Formula & Functional & Remark & ΔE of reaction with adsorbates at infinite separation [eV] \\
\hline
WOCl* → WCl* + O* on the Si-terminated tetragonal WSi$_2$(112) surface & optB88-vdW//rev-vdW-DF2 & this method puts whole depositions too far uphill; the surface itself rearranges & 0.03 \\
the reaction AlH2I* → AlHI* + H* on Al/Ni-terminated NiAl(110) & RPBE//rev-vdW-DF2 & this method puts whole depositions too far uphill & -0.26 \\